We ran transition-state theory on r2SCAN+rVV10 on MoCl5 adsorbed on a full inhibitor layer of diethyl sulfide (bound by Et2S → C2H5S* + C2H5*; 2.2 per nm²), less one molecule per cell, on clean TiN(100) surface (1.78 nm² surface unit cell) (remark: not checked against measurements; its electronic state is in doubt; with estimated vibrations) and found that its log10 of the prefactor of molecular desorption in s⁻¹ at 400 °C is 19.3.
When H2 adsorbed on a full inhibitor layer of acetylacetone (enol) (bound by Hacac → C5H7O2* + ½ H2; 2.4 per nm²) on bare Pt(111) surface (1.67 nm² surface unit cell) is calculated with transition-state theory on r2SCAN+rVV10 (remark: this method missed its lab check on layers' densities and losses), the log10 of the prefactor of molecular desorption in s⁻¹ at 250 °C is 12.0, the log10(k_des/s⁻¹) for molecular desorption at 150 °C is 12.3, the log10(k_des/s⁻¹) for molecular desorption at 250 °C is 12.3, the log10(k_des/s⁻¹) for molecular desorption at 350 °C is 12.2 and the log10(k_des/s⁻¹) for molecular desorption at 450 °C is 12.2.
When HfCl4 adsorbed on a full inhibitor layer of 1,2-ethanedithiol (bound by ethanedithiol → C2H5S2* + ½ H2; 3.4 per nm²) on bare W(110) surface (1.48 nm² surface unit cell) is calculated with transition-state theory on r2SCAN+rVV10 (remark: not checked against measurements; it binds more strongly between the inhibitors; rates may be too high at low temperature; with estimated vibrations), the log10 of the prefactor of molecular desorption in s⁻¹ at 250 °C is 18.3.
When H2 adsorbed on β-Si3N4(0001) with 6.0 OH and 6.0 NH per nm², carrying the product of O-H* + MoCp2H2 → O-MoH(C5H5)2* + H2 (1.50 nm² cell) is calculated with transition-state theory on r2SCAN+rVV10 (remark: not checked against measurements; the slab has a lower form), the log10 of the prefactor of molecular desorption in s⁻¹ at 250 °C is 12.5, the log10(k_des/s⁻¹) for molecular desorption at 150 °C is 12.7, the log10(k_des/s⁻¹) for molecular desorption at 250 °C is 12.7, the log10(k_des/s⁻¹) for molecular desorption at 350 °C is 12.7 and the log10(k_des/s⁻¹) for molecular desorption at 450 °C is 12.6.